Calculated properties

formula, symmetry, case, theory, mean electron effective mass [electron masses]
MoWS4, -, "two-dimensional (2D) nanosheet, uniaxial strain εxx = -1.5%, x ∥ shortest lattice vector", GFN1-xTB (tight binding), 0.51
Al2Ga2P3As, Pm, under biaxial strain of +2.4% in the (100) plane, PBE+D3(BJ), 0.12